| Formula | Space group | Method | Result |
|---|---|---|---|
| Zn6Se5S | P31m, No. 157 | r2SCAN | hole conductivity effective mass (directional harmonic mean) 0.361 m_0; E_mix (ref. ZnS and ZnSe, both P63mc) 3.382 meV atom⁻¹ |
| AlIn4N5 | R3m, No. 160 | MACE-MPA-0 (machine-learned potential) | minimum optical phonon frequency ω_min at the Γ point (imaginary modes negative) 53.80 cm^-1 |